Computed values

Calculations on the reaction Mo(Cp)* + O* → Mo* + cyclo[CH(O)CHCHCHCH]* on Mo(111) with RPBE//rev-vdW-DF2 (remark: this method puts whole depositions too far uphill) yield a ΔEr (each adsorbed species calculated separately) of 2.09 eV.